a-InGaZnO4 (cooling rate 3 K/ps), Zn atom (bonded to 4 O at 1.89 to 2.19 Å), melt-quench model no. 3, without defects; r2SCAN with semicore states (remark: such values missed their lab check; a learned potential made the glass); ⁶⁷Zn quadrupolar coupling constant C_Q 29.1 MHz
CFO* → CO* + F* on Ru(0001); RPBE//rev-vdW-DF2; activation energy (E_a) relative to the adsorbed reactant state 0.39 eV
OH-terminated amorphous SiO2 (4.1 OH nm⁻²), reaction O-H* + Hf(NMe2)4 → O-Hf(NMe2)3* + HNMe2 (Hf(NMe2)4 = tetrakis(dimethylamido)hafnium) at a full inhibitor layer of pivalic acid (bound by tBuCOOH + OH* → C5H9O2* + H2O; 2.8 per nm²), less one molecule per cell,, lateral cell area: 1.45 nm²; rev-vdW-DF2//r2SCAN+rVV10 (remark: not checked against measurements; from a constrained structure, not a true saddle; one patch of a glass that a learned potential made; the slab has a lower form; the true top may be higher); E_TS − E(separated reactants) -0.42 eV; activation barrier from the adsorbed state 0.42 eV
diamond cubic Si, B_Si–N_Si complex, charge -1, C3v symmetry, atom: the defect's B, with 3 Si as neighbours; DFT (r2SCAN); largest wavenumber from the one-atom partial Hessian (rest of the lattice frozen) 648 1/cm; middle principal Einstein frequency of the atom with the rest of the lattice held fixed 641 1/cm; single-atom vibrational frequency in the softest direction with all other atoms frozen 312 1/cm
bare monoclinic HfO2(-111), C atom (bonded to H, N and C; one of 2 alike) of intact adsorbed pyridine, coverage 0.76 per nm²; r2SCAN ΔSCF on r2SCAN+rVV10 geometries (remark: not checked against measurements); core-level C 1s binding-energy shift (relative to C bonded to H, N and C in gaseous pyridine) 0.09 eV; initial-state part of the C 1s shift (relative to C bonded to H, N and C in gaseous pyridine) 1.40 eV; final-state (screening) part of the C 1s shift (relative to C bonded to H, N and C in gaseous pyridine) -1.31 eV